Simulation summary

hybrid DFT (HSE06) predicts that a substitutional Fe impurity at the Si site in 3C-carborundum [F-43m] (net spin 2 μB at charge +2 and 1 μB at charge +1) (remark: the spin is unsure; such values missed their lab check) has a PL band width W(0 K) for electron capture by the +2 state of 0.30 eV.
DD-r2SCAN gives a substitutional Nb impurity at the Hf site next to a substitutional Si impurity at the Hf site in m-hafnium dioxide (net spin 1 μB at charge 0 and 2 μB at charge -1, in a metastable form at charge -1) (remark: the host also self-traps holes; such values missed their lab check) a FWHM at 0 K of the luminescence from hole capture by a centre of charge -1 of 0.56 eV.